formula	functional	Si-C bond length within the adsorbate [Å]	longest C-C bond length within the adsorbate [Å]
cyclo[CH(SiH2)CHCHCHCH] adsorbed on Mo/Si-terminated tetragonal MoSi2(110)	rev-vdW-DF2	1.93	1.55
cyclo-CH(SiI)CHCHCHCH adsorbed on the Co/Si-terminated CoSi(100) surface	rev-vdW-DF2	1.91	1.55
cyclo[CH(SiI)CHCHCHCH]* on Si-terminated TaSi2(10-12)	rev-vdW-DF2	1.95	1.55
cyclo[CH(SiH2)CHCHCHCH]* on Si-terminated NbSi2(10-12)	rev-vdW-DF2	1.94	1.55